Computed values

formula	space group	theory	result
Nb3N2	R-3c, no. 167	r2SCAN+rVV10, for its lowest face	surface energy γ 2.54 J m-2; WF 4.02 eV
Ba7SrPb4Ti4O24	P-43m	r2SCAN, for its lowest face	surface energy γ 0.96 J m-2